First-principles data

rhombohedral BGa4P5 (R3m) | r²SCAN+D3(BJ) | calculated largest gap near EF 0.953 eV | calculated E_LUMO − E_HOMO 0.953 eV
AsClSe, nanosheet | WC | electron affinity 4.42 eV
tetragonal Ga3NiSr (I4mm), substitutional silicon impurity at the gallium site (6-fold site), 16.7% Si | DFT (PBEsol) | near-Fermi-level density of states (DOS, window half-width ≈ 0.4 eV) 0.464 states/eV per atom
ZrCoSi (P4/nmm), (100) surface, 9.3 Å film | DFT (PBEsol) | surface energy γ 2.53 J m⁻²
CsCl-type InRh (Pm-3m) | optPBE-vdW | near-Fermi-level density of states (DOS, window half-width ≈ 0.4 eV) 0.511 states/eV per atom
Sr2LaNbN4 (Pmn21), neutral La interstitial, 32-atom cell | MS2 | total spin moment per cell 1 μB | maximum spin magnetic moment on a single atom 0.109 μB
monoclinic Co8NbTi3 (Cm), substitutional tantalum impurity at the titanium site (next to 12 Co and 4 Ti), 1 in 9 | r²SCAN+SOC (remark: doubtful: it includes the strain energy of another functional's geometry) | energy of substitution 0.27 eV
orthorhombic Hf2NbO8Ti (Cmmm) | TASK | maximum spin magnetic moment on a single atom 0.862 μB